C at the coincidence interface of Ir(111) with β-Si3N4(0001) (most stable interstitial site, one solute atom per 1.60 nm², matched at 25:3 surface cells, rotated by 30°, Si3N4 strained by 3.2% and 3.2%) was studied in r²SCAN (remark: not checked against measurements; an idealized interface, with no sites tried inside the Si3N4; may include a gain of the host's own), where its segregation energy from an interstitial site in bulk Ir (negative if bound) equals -3.09 eV.

Within r2SCAN+rVV10, the band of the symmetric Mo-N stretch of N bonded to two C and two Mo (mixed with the motion of the slab's own bonds; one mode per cell) at the reacting site before the step NMe2* → MeN=CH2* + H* (earlier: NMe2 is adsorbed alone) on bare molybdenum (110) substrate (1.1 nm² cell) (remark: not checked against measurements) is found to have an infrared intensity (per cell, field normal to the surface) of 2.0 km/mol.

Within RPBE//rev-vdW-DF2, SiHCl3(ads) → SiHCl2(ads) + Cl(ads) on TaSi2(10-12) (Si termination, I precoverage 6.5 nm⁻²) (1.53 nm² cell) (remark: the surface itself rearranges; the layer rearranges into a higher form than its reference, and a lower one may exist; an adsorbed state may be short-lived; the search may have missed a lower arrangement of the layer) is found to have a reverse activation barrier from the separately adsorbed products of 1.50 eV.

Within HSE06-D3(BJ)//r2SCAN+rVV10, the reaction O-AlCl2* + N2H4 → O-AlCl(NHNH2)* + HCl (co-reactant's ligand exchange; following O-H* + AlCl3 → O-AlCl2* + HCl; the grafted Al is bonded to one O and one OH of the surface) on α-cristobalite SiO2(101) slab with 4.9 single Si–OH groups per square nanometer of surface (1.63 nm² cell) (remark: not checked against measurements) is found to have a reaction energy (from the separated reactants to the separated products) of 0.69 eV and a reaction energy (from the separated reactants to the separated products, at the best site found) of 0.59 eV.

Within PBEsol on HSE06 geometries, an Ir_Si center in 4H-silicon carbide (4H polytype, charge -2, spin 3/2, on the hexagonal site of Si, about C3v symmetry, nucleus: Si with 4 C at 1.83 to 1.90 Å, 3.07 Å from the atom with the most spin, mean of 6 alike) (remark: the isotropic part lacks core polarization) is found to have an isotropic ²⁹Si hyperfine coupling a of -6.41 MHz and an axial ²⁹Si hyperfine coupling b (A∥ = a + 2b) of -0.22 MHz.

The ligand transfer F* + AlCl2(CH3) → Cl* + AlFCl(CH3), which hands Cl to a top Si atom (originally bonded to 3 N and 1 F) on β-Si3N4(0001) at a coverage of 6.0 F nm⁻² plus 6.0 NH nm⁻² (1.50 nm² cell) was studied in HSE06-D3(BJ)//r2SCAN+rVV10 (remark: r2SCAN+rVV10 missed its lab check on barriers; a higher saddle may lie on the way; a lower path may exist), where its activation barrier (from the adsorbed state) equals 1.54 eV, its transition-state energy (relative to the separated reactants) equals 0.55 eV and its reverse barrier (from the adsorbed products) equals 1.24 eV.

Within r²SCAN, orthorhombic palladium monosilicide (PdSi) (No. 62) (MnP-type structure, axes b < a < c, in tension along [100], other stresses relaxed) is found to have a distance between the Pd-Pd neighbours that the load stretches most (at 12.5% tensile strain) of 3.207 Å.

Within rev-vdW-DF2, an ordered monolayer of the alcohol C12H26O (R-OH → RO* + ½ H2, R = dodecyl) on adsorbate-free Co(0001) surface (3.81 molecules per nm², 1 per cell) (remark: this kind of calculation missed its lab check; such changes were mostly too negative) is found to have a change in work function on coating of -1.83 eV.

Nb_Zr–Ge_Zr in monoclinic zirconium dioxide (No. 14) (charge 0, spin 1/2, about C1 symmetry, nucleus: O with 3 Zr at 2.10 to 2.22 Å, 2.42 Å from the atom with the most spin) was studied in r2SCAN on HSE06 geometries (remark: this charge is never the stable one; in a test radical the isotropic part was over 25% off the all-electron value), where its isotropic ¹⁷O hyperfine coupling a equals -41.9 MHz and its axial ¹⁷O hyperfine coupling b (A∥ = a + 2b) equals -9.08 MHz.

Within HSE06 on r2SCAN geometries, an O atom (bonded to 2 In and 1 Zn; to 2 In and 2 Zn without the defect; 1.73 Å from the defect) at interstitial H (charge -1; as a hydroxyl; nearest metals Zn at 2.2 Å, Zn at 2.4 Å, Zn at 2.5 Å, In at 3.0 Å and In at 3.1 Å) in amorphous In-Ga-Zn-O (In:Ga:Zn = 3:2:1) (remark: such values missed their lab check; a learned potential made the glass; the structure isn't a minimum in HSE06; it may ionize in a larger cell; metals trap two of the electrons, and in HSE06 such forms are almost never as stable as charge +1) is found to have a quadrupole coupling C_Q of ¹⁷O of 2.65 MHz.

Within r²SCAN, cation-codoped polar orthorhombic ZrO2 containing Ca (6.25% of cation sites) and Mo (6.25% of cation sites) (stress-free, one quasi-random Zr28Ca2Mo2O64 cell, uniform polarization reversal through the tetragonal structure) (remark: the same calculation in r2SCAN+rVV10 missed its lab check; probably an upper bound; real films switch at far lower fields) is found to have an intrinsic coercive field from the path's steepest slope (forward) of 8.0 MV/cm and an intrinsic coercive field from the path's steepest slope (backward) of 9.5 MV/cm.

Within LDA, monoclinic (P21/c) HfO2 with Y on 12.5% of the cation sites, Ti on 6.25% of the cation sites and compensating vacancies on 3.12% of the O sites (stress-free, one quasi-random Hf26Y4Ti2O62 cell) (remark: not checked against measurements; the polar phase is strongly distorted) is found to have an energy relative to the polar Pca21 phase of -23.2 meV per formula unit.